Calculated properties

| crystal | space group | case | functional | remark | CBM effective mass [m0] | measured |
|---|---|---|---|---|---|---|
| Sc2InGaO6 | P-3m1 | - | rSCAN | - | 0.32 | - |
| ordered Na0.5Li0.5Cl0.5Br0.5 | R3m | - | MS2 | - | 0.41 | - |
| ordered Ba0.5Ca0.5TiO3 | R3m | - | DFT-PBEsol | - | 0.93 | - |
| CaZnSeTe | R3m | - | DFT-PBE | - | 0.28 | - |
| YLuAl2O6 | P-3m1 | (10-10) in-plane biaxial strain of -2% | DFT (r2SCAN) | - | 0.40 | - |
| Na6CdBr8 | Fm-3m | at the lattice parameters of Na6CdCl8 | r2SCAN+D3(BJ) | - | 0.39 | - |
| β-NbNO | - | - | DFT-PBEsol | - | 0.95 | - |
| Mg5ZnO6 | P31m | (10-10) in-plane biaxial strain of +3% | DFT-PBEsol | - | 0.31 | - |
| HfZrSnO6 | P3m1 | - | DFT-PBE | - | 0.68 | - |
| ordered CsPbCl1.5Br1.5 | P-4m2 | (001) in-plane biaxial strain of +2% | optB88-vdW | - | 0.24 | - |
| Ge3N4 | P31c | - | DFT-PBEsol | - | 0.25 | - |
| Cd4HgZnS6 | Cm | at 4 GPa | DFT-PBE | - | 0.11 | - |
| ordered In0.5Ga0.5P0.75As0.25 | R3m | -1.5% uniaxial deformation along [0001] | DFT-PBEsol | doubtful: the gap is so narrow that the bands may be inverted | 0.07 | - |
| Cu3TeS3Cl | R3m | - | PBE+D3(BJ) | - | 0.36 | - |
| Cs2Ge2Cl3Br3 | Cm | at 2 GPa | r2SCAN+D3(BJ) | - | 0.09 | - |
| beta-NaHSO4 | - | - | SCAN | - | 0.54 | - |
| PbZnO2 | P4/nmm | +2% biaxial strain in the (001) plane | DFT (LDA) | - | 0.25 | - |
| GeSi4C5 | I-4m2 | +0.8% biaxial strain in the (001) plane | GFN1-xTB (tight binding) | - | 0.42 | - |
| YSc2Al3N6 | C2/m | - | DFT (LDA) | - | 0.35 | - |
| ordered Ba0.5Ca0.5ZrO3 | I-42m | at the lattice parameters of BaSrZr2O6 | SCAN | - | 0.91 | - |
| In3AlO6 | R3 | -2.4% uniaxial strain along [0001] | DFT-PBEsol | - | 0.19 | - |
| ordered BaHf0.5Ti0.5O3 | Fm-3m | - | DFT-PBE | - | 0.64 | - |
| 8H-ZnS | - | - | DFT (LDA) | - | 0.17 | ZnS (phase not stated): electron mass = 0.28 m_e (300 K) |
| ordered GaTe0.25Se0.75 | P3m1 | - | DFT (LDA) | doubtful: the gap is so narrow that the bands may be inverted | 0.06 | - |